Task: estimate the Stillinger-Weber (force field) result for Hg₂Cd₄S₄TeSe in #1 ((001) biaxial strain, ε = +4.5%) (remark: without LO-TO splitting).
Answer: highest optical phonon frequency at Γ 340 1/cm

Task: estimate the PET-OMAD-S (machine-learned potential) result for BeMgSi2As4 in I-42m (on the lattice of BeMgGe2As4) (remark: without LO-TO splitting).
Answer: highest optical phonon frequency at Γ 488 1/cm

Task: estimate the DFT-r2SCAN result for SnSrO₃ in #63 (-1.6% axial strain in the [100] direction) (remark: without LO-TO splitting).
Answer: highest optical phonon frequency at Γ 682 1/cm

Q: What does DFT-PBEsol give for ordered Cd₀.₂₅Zn₀.₇₅S₀.₇₅Te₀.₂₅ in #8 (+3% axial strain in the [100] direction) (remark: without LO-TO splitting)?
A: The highest optical phonon frequency at Γ is 297 1/cm.

Q: What does DFT-PBEsol give for WMoHfC₂ in #160 (remark: without LO-TO splitting)?
A: The highest optical phonon frequency at Γ is 611 1/cm.

Q: What does PET-OMat-S (machine-learned potential) give for Sn₂Pb₂MgS₅ in #160 (remark: without LO-TO splitting)?
A: The highest optical phonon frequency at Γ is 278 1/cm.

Task: estimate the N12 result for AuLaO₂ in #166 ((0001) biaxial strain, ε = +0.5%) (remark: without LO-TO splitting).
Answer: highest optical phonon frequency at Γ 624 1/cm

Task: estimate the DFT-r2SCAN result for K3H2F in Immm (remark: without LO-TO splitting).
Answer: highest optical phonon frequency at Γ 707 1/cm

Q: What does DFT-r2SCAN give for NiPt₄Co in #123 (+2.25% strain along [100], no Poisson relaxation) (remark: without LO-TO splitting)?
A: The highest optical phonon frequency at Γ is 238 1/cm.

Q: What does DFT-PBEsol give for SnZrF6 in Fm-3m (remark: without LO-TO splitting)?
A: The highest optical phonon frequency at Γ is 603 1/cm.

Task: estimate the DFT-HSE06 result for Sr₄BaN₂Te₂ in #12 (remark: without LO-TO splitting).
Answer: highest optical phonon frequency at Γ 450 1/cm

Q: What does DFT-PBEsol give for ordered In₀.₇₅Ga₀.₂₅P₀.₇₅As₀.₂₅ in #6 (remark: without LO-TO splitting)?
A: The highest optical phonon frequency at Γ is 344 1/cm.

Q: What does DFT-r2SCAN give for GaAuNi₂ in #123 (+2.4% equibiaxial strain in (001), other strain components zero) (remark: without LO-TO splitting)?
A: The highest optical phonon frequency at Γ is 213 1/cm.

Task: estimate the DFT-PBEsol result for RbC₂N₂Br in #12 (remark: without LO-TO splitting).
Answer: highest optical phonon frequency at Γ 2138 1/cm

Task: estimate the CHGNet 0.3.0 (machine-learned potential) result for CoMn₂Ge in #216 (+1.5% axial strain in the [001] direction) (remark: without LO-TO splitting).
Answer: highest optical phonon frequency at Γ 158 1/cm

Task: estimate the PET-OMat-S (machine-learned potential) result for InAsS₄ in #82 (remark: without LO-TO splitting).
Answer: highest optical phonon frequency at Γ 391 1/cm

Q: What does SevenNet-0 (machine-learned potential) give for NiZn₂ScB in #123 (remark: without LO-TO splitting)?
A: The highest optical phonon frequency at Γ is 576 1/cm.

Task: estimate the MACE-MPA-0 (machine-learned potential) result for ordered In₀.₂Ga₀.₈P₀.₄As₀.₆ in #160 ((0001) biaxial strain, ε = -2.4%) (remark: without LO-TO splitting).
Answer: highest optical phonon frequency at Γ 359 1/cm

Task: estimate the DFT-PBEsol result for ordered AlP₀.₅Sb₀.₅ in #160 (remark: without LO-TO splitting).
Answer: highest optical phonon frequency at Γ 414 1/cm

Q: What does PET-MAD-S 1.6 (machine-learned potential) give for Ga₂MgSe₄ in #82 (remark: without LO-TO splitting)?
A: The highest optical phonon frequency at Γ is 288 1/cm.

Task: estimate the CHGNet 0.3.0+D3(BJ) (machine-learned potential) result for ZnN₆ in #14 (remark: without LO-TO splitting).
Answer: highest optical phonon frequency at Γ 2294 1/cm

Task: estimate the HSE12s result for B20 CrSi (remark: without LO-TO splitting).
Answer: highest optical phonon frequency at Γ 470 1/cm

Q: What does DFT-r2SCAN give for HfZrO4 in P-4m2 (remark: without LO-TO splitting)?
A: The highest optical phonon frequency at Γ is 667 1/cm.

Q: What does SevenNet-l3i5 (machine-learned potential) give for In3Al2AsSb4 in R3m (remark: without LO-TO splitting)?
A: The highest optical phonon frequency at Γ is 318 1/cm.